DFT results

| compound | symmetry | system | method | remark | result |
|---|---|---|---|---|---|
| In2AuPd | P-3m1 | ε_biax = -1.5% in the (0001) plane | r2SCAN-L | - | density of states within about 0.2 eV of the Fermi energy 0.488 states/eV per atom; mean Fermi speed 8.145 10⁵ m/s; E_strained − E_unstrained 3.255 meV atom⁻¹; mean in-plane stress (negative in compression) -1.534 GPa |
| Si4C3Ge | Pmm2 | - | r2SCAN+SOC | - | density of states within about 0.2 eV of the Fermi energy 0.095 states/eV per atom |
| CuNiTiMg | F-43m | - | HLE17 | - | density of states within about 0.2 eV of the Fermi energy 1.035 states/eV per atom; mean Fermi speed 2.655 10⁵ m/s |
| ZnPdSrBa | R3m | at the lattice parameters of BaSrPdAl | optB86b-vdW | - | density of states within about 0.2 eV of the Fermi energy 0.718 states/eV per atom |
| SnPtPd2 | P4/mmm | ε_biax = -3% in the (001) plane | MS-B86bl | doubtful: the average over energy may be far from the value at the Fermi level itself, and can even change the other way | density of states within about 0.2 eV of the Fermi energy 0.301 states/eV per atom |
| Ni2ZrMg | Amm2 | - | GGA-PBEsol | - | density of states within about 0.2 eV of the Fermi energy 0.706 states/eV per atom; G_VRH 37.18 GPa; modulus of elasticity (Hill average) 100.3 GPa; free-carrier plasma energy averaged over all directions 3.873 eV; mean ρ_0 × λ over crystal directions 13.17 10⁻¹⁶ Ω m²; polycrystalline Poisson's ratio ν (Hill average) 0.348 |
| Ga2Au2LaSr | P-3m1 | - | HSE06 hybrid DFT | - | density of states within about 0.2 eV of the Fermi energy 0.577 states/eV per atom |
| InW3 | Pm-3n | - | GGA-PBEsol | - | density of states within about 0.2 eV of the Fermi energy 0.434 states/eV per atom; G_VRH 114.4 GPa; modulus of elasticity (Hill average) 298.7 GPa; elastic stiffness c11 490.3 GPa; elastic stiffness c12 139.1 GPa; elastic stiffness c44 85.25 GPa |
| AuCaSb | P63mc | - | HSE06 hybrid DFT | - | density of states within about 0.2 eV of the Fermi energy 0.018 states/eV per atom; G_VRH 28.80 GPa; modulus of elasticity (Hill average) 71.60 GPa; elastic stiffness c11 138.3 GPa; elastic stiffness c12 69.31 GPa; elastic stiffness c13 23.53 GPa |
| Ag4HfMg | Cmmm | external pressure of 1.5 GPa | GGA-PBEsol | - | density of states within about 0.2 eV of the Fermi energy 0.400 states/eV per atom |
| SrBa3N4Br2 | P1 | - | GGA-PBEsol | - | density of states within about 0.2 eV of the Fermi energy 0.470 states/eV per atom; G_VRH 20.76 GPa; modulus of elasticity (Hill average) 53.54 GPa; polycrystalline Poisson's ratio ν (Hill average) 0.289; polycrystalline longitudinal sound velocity 3.682 km s⁻¹; transverse acoustic velocity v_T in polycrystalline form 2.005 km s⁻¹ |
| CaRhN | P42/mmc | - | r2SCAN meta-GGA | - | density of states within about 0.2 eV of the Fermi energy 0.424 states/eV per atom |